First-principles data

Within transition-state theory with Eckart tunneling on ωB97M-V//ωB97X-D3(BJ), the homogeneous gas-phase protolytic reaction between In(CH3)I2 and HI producing InI3 and CH4 (remark: this method missed its lab check on rates) is found to have a log10 rate constant (cm3 molecule-1 s-1, 100 °C, high-P limit) of -21.5, a log10 rate constant (cm3 molecule-1 s-1, 200 °C, high-P limit) of -19.9, a log10 rate constant (cm3 molecule-1 s-1, 300 °C, high-P limit) of -18.8 and a log10 rate constant (cm3 molecule-1 s-1, 400 °C, high-P limit) of -18.0.
the gas-phase protolysis Ni(CH2CHCH2)Cp + (CH3)2NNH2 → Ni(CH3N(CH3)NH)Cp + CH3CHCH2 was studied in transition-state theory with Eckart tunneling on PW6B95-D3(BJ)//ωB97X-D3(BJ) (remark: the same calculation in ωB97M-V missed its lab check on rates), where its log10 rate constant (cm3 molecule-1 s-1, 100 °C, high-P limit) equals -26.3, its log10 rate constant (cm3 molecule-1 s-1, 200 °C, high-P limit) equals -24.2, its log10 rate constant (cm3 molecule-1 s-1, 300 °C, high-P limit) equals -22.8 and its log10 rate constant (cm3 molecule-1 s-1, 400 °C, high-P limit) equals -21.7.
Within transition-state theory with Eckart tunneling on CCSD(T)//ωB97X-D3(BJ), the gas-phase protolysis TaHCl4 + H2 → TaH2Cl3 + HCl (remark: the same calculation in ωB97M-V missed its lab check on rates; its basis overbinds saddles with such heavy atoms, so the barrier is probably too low) is found to have a log10 rate constant (cm3 molecule-1 s-1, 100 °C, high-P limit) of -30.9, a log10 rate constant (cm3 molecule-1 s-1, 200 °C, high-P limit) of -26.8, a log10 rate constant (cm3 molecule-1 s-1, 300 °C, high-P limit) of -24.1 and a log10 rate constant (cm3 molecule-1 s-1, 400 °C, high-P limit) of -22.3.
the homogeneous gas-phase protolytic reaction between WOClI3 and HI producing WOI4 and HCl was studied in transition-state theory with Eckart tunneling on CCSD(T)//ωB97X-D3(BJ) (remark: the same calculation in ωB97M-V missed its lab check on rates; its basis overbinds saddles with such heavy atoms, so the barrier is probably too low), where its log10 rate constant (cm3 molecule-1 s-1, 100 °C, high-P limit) equals -19.0, its log10 rate constant (cm3 molecule-1 s-1, 200 °C, high-P limit) equals -18.0, its log10 rate constant (cm3 molecule-1 s-1, 300 °C, high-P limit) equals -17.3 and its log10 rate constant (cm3 molecule-1 s-1, 400 °C, high-P limit) equals -16.8.
the abstraction reaction SiHCl3 + CF3 → SiCl3 + CHF3 in the gas phase was studied in transition-state theory with Eckart tunneling on CCSD(T)//ωB97X-D3(BJ) (remark: this method's rates of abstraction were about tenfold off measurements), where its log10 rate constant (cm3 molecule-1 s-1, 400 °C, high-P limit) equals -15.9.
Within transition-state theory with Eckart tunneling on CCSD(T)//ωB97X-D3(BJ), the homogeneous gas-phase protolytic reaction between Si(CH3)4 and HI producing SiI(CH3)3 and CH4 (remark: the same calculation in ωB97M-V missed its lab check on rates; its basis overbinds saddles with such heavy atoms, so the barrier is probably too low) is found to have a log10 rate constant (cm3 molecule-1 s-1, 100 °C, high-P limit) of -33.3, a log10 rate constant (cm3 molecule-1 s-1, 200 °C, high-P limit) of -28.9, a log10 rate constant (cm3 molecule-1 s-1, 300 °C, high-P limit) of -26.0 and a log10 rate constant (cm3 molecule-1 s-1, 400 °C, high-P limit) of -24.0.
Within transition-state theory with Eckart tunneling on PBE0-D3(BJ)//ωB97X-D3(BJ), the gas-phase abstraction pathway from IrH(PF3)4 + H to Ir(PF3)4 + H2 (remark: not checked against measurements; strong spin-orbit coupling is left out) is found to have a log10 rate constant (cm3 molecule-1 s-1, 100 °C, high-P limit) of -10.5, a log10 rate constant (cm3 molecule-1 s-1, 200 °C, high-P limit) of -10.5, a log10 rate constant (cm3 molecule-1 s-1, 300 °C, high-P limit) of -10.5 and a log10 rate constant (cm3 molecule-1 s-1, 400 °C, high-P limit) of -10.4.
the homogeneous gas-phase protolytic reaction between Sn(CH3)3(NH2) and NH3 producing Sn(CH3)2(NH2)2 and CH4 was studied in transition-state theory with Eckart tunneling on CCSD(T)//ωB97X-D3(BJ) (remark: the same calculation in ωB97M-V missed its lab check on rates; its basis overbinds saddles with such heavy atoms, so the barrier is probably too low), where its log10 rate constant (cm3 molecule-1 s-1, 100 °C, high-P limit) equals -36.6, its log10 rate constant (cm3 molecule-1 s-1, 200 °C, high-P limit) equals -31.8, its log10 rate constant (cm3 molecule-1 s-1, 300 °C, high-P limit) equals -28.5 and its log10 rate constant (cm3 molecule-1 s-1, 400 °C, high-P limit) equals -26.2.
the abstraction reaction Sn(CH3)4 + CH3 → Sn(CH2)(CH3)3 + CH4 in the gas phase was studied in transition-state theory with Eckart tunneling on r2SCAN-D4//ωB97X-D3(BJ), where its log10 rate constant (cm3 molecule-1 s-1, 100 °C, high-P limit) equals -16.5, its log10 rate constant (cm3 molecule-1 s-1, 200 °C, high-P limit) equals -15.6, its log10 rate constant (cm3 molecule-1 s-1, 300 °C, high-P limit) equals -15.0 and its log10 rate constant (cm3 molecule-1 s-1, 400 °C, high-P limit) equals -14.5.
the gas-phase abstraction pathway from AlH(CH3)2 + O to AlH(CH2)(CH3) + OH was studied in transition-state theory with Eckart tunneling on PW6B95-D3(BJ)//ωB97X-D3(BJ) (remark: in ωB97M-V at 300 °C it's limited by collisions, so only an upper bound; overstated, as the saddle lies below the reactants; the pair may be trapped as a complex), where its log10 rate constant (cm3 molecule-1 s-1, 100 °C, high-P limit) equals -9.2, its log10 rate constant (cm3 molecule-1 s-1, 200 °C, high-P limit) equals -9.2, its log10 rate constant (cm3 molecule-1 s-1, 300 °C, high-P limit) equals -9.1 and its log10 rate constant (cm3 molecule-1 s-1, 400 °C, high-P limit) equals -9.1.
the gas-phase protolysis Mo(CH2CHCH2)4 + HCl → Mo(CH2CHCH2)3Cl + CH3CHCH2 was studied in transition-state theory with Eckart tunneling on ωB97M-V//ωB97X-D3(BJ) (remark: this method missed its lab check on rates), where its log10 rate constant (cm3 molecule-1 s-1, 100 °C, high-P limit) equals -25.0, its log10 rate constant (cm3 molecule-1 s-1, 200 °C, high-P limit) equals -22.4, its log10 rate constant (cm3 molecule-1 s-1, 300 °C, high-P limit) equals -20.7 and its log10 rate constant (cm3 molecule-1 s-1, 400 °C, high-P limit) equals -19.5.
Within transition-state theory with Eckart tunneling on PBE0-D3(BJ)//ωB97X-D3(BJ), the gas-phase protolysis Ru(C2H5)Cp(CO)2 + CH3OH → Ru(CH3O)Cp(CO)2 + C2H6 (remark: the same calculation in ωB97M-V missed its lab check on rates; part of the path wasn't followed, so the barrier may be higher) is found to have a log10 rate constant (cm3 molecule-1 s-1, 100 °C, high-P limit) of -35.1, a log10 rate constant (cm3 molecule-1 s-1, 200 °C, high-P limit) of -31.0, a log10 rate constant (cm3 molecule-1 s-1, 300 °C, high-P limit) of -28.3 and a log10 rate constant (cm3 molecule-1 s-1, 400 °C, high-P limit) of -26.3.
Within transition-state theory with Eckart tunneling on r2SCAN-D4//ωB97X-D3(BJ), the homogeneous gas-phase protolytic reaction between Ga(CH3O)2(CH3) and CH3OH producing Ga(CH3O)3 and CH4 (remark: the same calculation in ωB97M-V missed its lab check on rates) is found to have a log10 rate constant (cm3 molecule-1 s-1, 100 °C, high-P limit) of -21.0, a log10 rate constant (cm3 molecule-1 s-1, 200 °C, high-P limit) of -19.8, a log10 rate constant (cm3 molecule-1 s-1, 300 °C, high-P limit) of -18.9 and a log10 rate constant (cm3 molecule-1 s-1, 400 °C, high-P limit) of -18.2.
Within transition-state theory with Eckart tunneling on PBE0-D3(BJ)//ωB97X-D3(BJ), the gas-phase oxidative addition TaHCp2 + Si2H6 → TaH(SiH3)2Cp2 (remark: the same calculation in ωB97M-V missed its lab check on rates; spin-contaminated; needs a change of spin, so may be far slower; may be far slower at low pressure; strong spin-orbit coupling is left out) is found to have a log₁₀ k_∞ at 100 °C (singlet PES, k_∞ in cm³ molec⁻¹ s⁻¹) of -18.9, a log₁₀ k_∞ at 200 °C (singlet PES, k_∞ in cm³ molec⁻¹ s⁻¹) of -18.1, a log₁₀ k_∞ at 300 °C (singlet PES, k_∞ in cm³ molec⁻¹ s⁻¹) of -17.5 and a log₁₀ k_∞ at 400 °C (singlet PES, k_∞ in cm³ molec⁻¹ s⁻¹) of -17.1.
Within transition-state theory with Eckart tunneling on PBE0-D3(BJ)//ωB97X-D3(BJ), the gas-phase reaction Nb((CH3)3CN)(N(CH3)2)3 + CH3OH → Nb((CH3)3CNH)(N(CH3)2)3(CH3O) (remark: not checked against measurements; may be far slower at low pressure) is found to have a log10 rate constant (cm3 molecule-1 s-1, 100 °C, high-P limit) of -16.9, a log10 rate constant (cm3 molecule-1 s-1, 200 °C, high-P limit) of -16.5, a log10 rate constant (cm3 molecule-1 s-1, 300 °C, high-P limit) of -16.1 and a log10 rate constant (cm3 molecule-1 s-1, 400 °C, high-P limit) of -15.9.
the homogeneous gas-phase protolytic reaction between HfI4 and CH3SH producing Hf(CH3S)I3 and HI was studied in transition-state theory with Eckart tunneling on r2SCAN-D4//ωB97X-D3(BJ) (remark: the same calculation in ωB97M-V missed its lab check on rates), where its log10 rate constant (cm3 molecule-1 s-1, 100 °C, high-P limit) equals -22.4, its log10 rate constant (cm3 molecule-1 s-1, 200 °C, high-P limit) equals -20.6, its log10 rate constant (cm3 molecule-1 s-1, 300 °C, high-P limit) equals -19.3 and its log10 rate constant (cm3 molecule-1 s-1, 400 °C, high-P limit) equals -18.4.
the gas-phase oxidative addition CuCp + SiH2Cl2 → CuH(SiHCl2)Cp was studied in transition-state theory with Eckart tunneling on PW6B95-D3(BJ)//ωB97X-D3(BJ) (remark: the same calculation in ωB97M-V missed its lab check on rates; part of the path wasn't followed, so the barrier may be higher; needs a change of spin, so may be far slower; may be far slower at low pressure; a path in another spin may be far faster), where its log10 of the high-pressure rate constant k_∞ (cm³ molecule⁻¹ s⁻¹) on the triplet potential energy surface at T = 100 °C equals -35.2, its log10 of the high-pressure rate constant k_∞ (cm³ molecule⁻¹ s⁻¹) on the triplet potential energy surface at T = 200 °C equals -30.5, its log10 of the high-pressure rate constant k_∞ (cm³ molecule⁻¹ s⁻¹) on the triplet potential energy surface at T = 300 °C equals -27.4 and its log10 of the high-pressure rate constant k_∞ (cm³ molecule⁻¹ s⁻¹) on the triplet potential energy surface at T = 400 °C equals -25.2.
the gas-phase ligand exchange SiBr4 + TiCl4 → SiBr3Cl + TiBrCl3 was studied in transition-state theory with Eckart tunneling on ωB97M-V//ωB97X-D3(BJ) (remark: not checked against measurements), where its log10 rate constant (cm3 molecule-1 s-1, 100 °C, high-P limit) equals -32.2, its log10 rate constant (cm3 molecule-1 s-1, 200 °C, high-P limit) equals -28.5, its log10 rate constant (cm3 molecule-1 s-1, 300 °C, high-P limit) equals -26.1 and its log10 rate constant (cm3 molecule-1 s-1, 400 °C, high-P limit) equals -24.4.
the metathesis reaction WO2(CH3)Cl + Al(CH3)3 → WO2(CH3)2 + Al(CH3)2Cl in the gas phase was studied in transition-state theory with Eckart tunneling on r2SCAN-D4//ωB97X-D3(BJ) (remark: not checked against measurements; overstated, as the saddle lies below the reactants; the pair may be trapped as a complex), where its log10 rate constant (cm3 molecule-1 s-1, 100 °C, high-P limit) equals -10.2, its log10 rate constant (cm3 molecule-1 s-1, 200 °C, high-P limit) equals -11.3, its log10 rate constant (cm3 molecule-1 s-1, 300 °C, high-P limit) equals -12.1 and its log10 rate constant (cm3 molecule-1 s-1, 400 °C, high-P limit) equals -12.6.
Within transition-state theory with Eckart tunneling on ωB97M-V//ωB97X-D3(BJ), the gas-phase protolysis MoHCp2I + HI → MoCp2I2 + H2 (remark: this method missed its lab check on rates) is found to have a log10 rate constant (cm3 molecule-1 s-1, 100 °C, high-P limit) of -27.5, a log10 rate constant (cm3 molecule-1 s-1, 200 °C, high-P limit) of -24.4, a log10 rate constant (cm3 molecule-1 s-1, 300 °C, high-P limit) of -22.3 and a log10 rate constant (cm3 molecule-1 s-1, 400 °C, high-P limit) of -20.9.
Within transition-state theory with Eckart tunneling on PBE0-D3(BJ)//ωB97X-D3(BJ), the gas-phase conversion of In(CH3)3 to In(SiCl3)(CH3)2 via silylation by Si2Cl6 with release of SiCl3CH3 (remark: not checked against measurements; a lower saddle may exist) is found to have a log10 rate constant (cm3 molecule-1 s-1, 100 °C, high-P limit) of -28.6, a log10 rate constant (cm3 molecule-1 s-1, 200 °C, high-P limit) of -26.0, a log10 rate constant (cm3 molecule-1 s-1, 300 °C, high-P limit) of -24.2 and a log10 rate constant (cm3 molecule-1 s-1, 400 °C, high-P limit) of -23.0.
the gas-phase protolysis Ta((CH3)3CN)(N(CH3)2)3 + CH3CH(CH3)OH → Ta(CH3CH(CH3)O)((CH3)3CN)(N(CH3)2)2 + HN(CH3)2 was studied in transition-state theory with Eckart tunneling on r2SCAN-D4//ωB97X-D3(BJ) (remark: the same calculation in ωB97M-V missed its lab check on rates; overstated, as the saddle lies below the reactants), where its log10 rate constant (cm3 molecule-1 s-1, 100 °C, high-P limit) equals -11.5, its log10 rate constant (cm3 molecule-1 s-1, 200 °C, high-P limit) equals -12.5, its log10 rate constant (cm3 molecule-1 s-1, 300 °C, high-P limit) equals -13.2 and its log10 rate constant (cm3 molecule-1 s-1, 400 °C, high-P limit) equals -13.6.
the homogeneous gas-phase protolytic reaction between B(CH3)(OCH3)2 and CH3OH producing B(OCH3)3 and CH4 was studied in transition-state theory with Eckart tunneling on PBE0-D3(BJ)//ωB97X-D3(BJ) (remark: the same calculation in ωB97M-V missed its lab check on rates), where its log10 rate constant (cm3 molecule-1 s-1, 100 °C, high-P limit) equals -32.6, its log10 rate constant (cm3 molecule-1 s-1, 200 °C, high-P limit) equals -29.0, its log10 rate constant (cm3 molecule-1 s-1, 300 °C, high-P limit) equals -26.5 and its log10 rate constant (cm3 molecule-1 s-1, 400 °C, high-P limit) equals -24.7.
Within transition-state theory with Eckart tunneling on PBE0-D3(BJ)//ωB97X-D3(BJ), the homogeneous gas-phase protolytic reaction between WO2(CH3O)Cl and CH3OH producing WO2(CH3O)2 and HCl (remark: the same calculation in ωB97M-V missed its lab check on rates) is found to have a log10 rate constant (cm3 molecule-1 s-1, 100 °C, high-P limit) of -17.6, a log10 rate constant (cm3 molecule-1 s-1, 200 °C, high-P limit) of -17.0, a log10 rate constant (cm3 molecule-1 s-1, 300 °C, high-P limit) of -16.6 and a log10 rate constant (cm3 molecule-1 s-1, 400 °C, high-P limit) of -16.3.